third transition state in the aqueous cleavage of the Ge-Ge bond of Ge(GeH3)(OH)2-GeH3 (a cluster model of germanium) by F⁻, 1 further explicit water, etchant at 1 mol/L, associative path; at this point: H transfer by ωB97M-V/SMD//B3LYP-D4 => intrinsic atomic orbital (IAO) charge on the Ge center 1.36 e, IAO partial charge of the leaving germanium atom -0.08 e